DFT results

Crystal  Symmetry  Theory  K0 [GPa]
NbV2Rh3  P4/mmm  MACE-MPA-0 (machine-learned potential)  223
Bi2ZrCa  R-3m  HSE12s  53
Na2Hf3ZrN6  Cm  GGA-PBEsol  142
LaTeSe2O  P4/nmm  r2SCAN meta-GGA  64